Simulation summary

## amorphous InGaZnO4 of low density (5.53 g/cm³), In atom (bonded to 5 O; 3.87 Å from the defect) at an O vacancy (charge 0; the missing O was bonded to 3 In; nearest metals In at 1.8 Å, In at 2.3 Å, In at 2.3 Å, Ga at 3.6 Å and Zn at 3.6 Å)
r2SCAN results
remark: not checked against measurements; a learned potential made the glass; with the core hole its sign may differ
initial-state In 1s core-level binding energy shift relative to the In average in the defect-free film: 0.09 eV
initial-state contribution to the In 1s binding energy shift, referenced to the same atom with no defect present: 0.06 eV